Computed values

- CaCoSi (P4/nmm), Au substituting for Co, 1 in 8: WC (remark: doubtful: it includes the strain energy of another functional's geometry) substitution energy 0.66 eV
- In6P5As (P-4m2), antimony at the phosphorus position (site 2 of 3), on 1 of 10 sublattice sites: DFT (PBEsol) substitution energy 0.55 eV